SrLa2, thin film exposing the (110) face, thickness ~8 Å, Ca replacing the outermost Sr atoms by PBEsol → density of states within about 0.2 eV of the Fermi level 1.683 states/eV per atom
Ba3NiO4 (R-3c), lanthanum atom occupying a barium lattice site, 1 of 12 replaced by r2SCAN → net spin moment of the cell 7 μB, largest spin moment on one atom 1.396 μB
Pt2Au2Cu3 (P-1), (010) facet, 10.7 Å thick layer by HSE06 → density of states within about 0.2 eV of the Fermi level 0.285 states/eV per atom
CaAg2GaS4 (I-42m), (100) facet, 13.6 Å thick layer by PBEsol → computed band gap 0.00 eV
Sc14Hf14Ir19Pd2 (P-1), middle pair by HSE06 → density of states within about 0.4 eV of the Fermi level 0.243 states/eV per atom
ordered Zr0.5Ti0.5O2 (C2/m), (001) facet, 14.4 Å thick layer by PBEsol → electron affinity 3.65 eV
Ti4Mo (I4/m), (100) facet, 10.7 Å thick layer by MS1 → density of states within about 0.2 eV of the Fermi level 1.496 states/eV per atom
WPt6In (P4/mmm), neutral tungsten monovacancy, 32-atom host supercell, chemical potentials taken from the elemental phases by r²SCAN+SOC (remark: doubtful: it includes the strain energy of another functional's geometry) → defect formation energy 0.02 eV
zincblende magnesium sulphide by AFQMC → cohesive energy 3.983 eV/atom [experimental value: MgS (Fm-3m): cohesive energy 739 kJ/mol (heats of formation)]
Cs2MgZnAg2S4 (C222) by r²SCAN-L → volume 26.9 Å³ per atom
Sr2PtZn (P21/m), (100) facet, 17.3 Å thick layer by r2SCAN → density of states within about 0.2 eV of the Fermi level 0.506 states/eV per atom
Hf2GaN (P63/mmc), neutral interstitial gallium, simulation box of 32 atoms by HSE06 → density of states within about 0.4 eV of the Fermi level 0.259 states/eV per atom
HfGe3O8 (P2/m) by B3PW91 → computed widest gap near the Fermi level 3.641 eV, computed gap between filled and empty levels 3.641 eV
Ge2N2O (Cmc21), Se substituting for N, 1 in 16 by PBEsol (remark: doubtful) → substitution energy 2.78 eV
TaVGe (Pnma), (010) surface, 5.1 Å film by r²SCAN+D3(BJ)-ATM → net moment 0.49 μB per atom
Ag6SnSb (P-6m2) by r²SCAN+rVV10 (remark: doubtful) → energy of mixing from Ag3Sn and Ag3Sb in the P63/mmc structure -0.122 meV/atom